Simulation summary

Crystal & Symmetry & System & Method & Remark & e²qQ/h for ¹⁷O [MHz] \\
\hline
HfO$_2$ & Pca2$_1$ & Mg-Mg pair (Mg$_{\mathrm{Hf}}$–Mg$_{\mathrm{Hf}}$), charge -1, spin 1/2, about C1 symmetry, nucleus: O with 1 O at 1.33 Å, 1 Mg at 2.06 Å and 1 Hf at 2.30 Å, with the most spin & DD-PBE0 on HSE06 geometries & this charge is never the stable one; the electron may be partly the host's own; the sign means little, as η is near 1 & 13.7 \\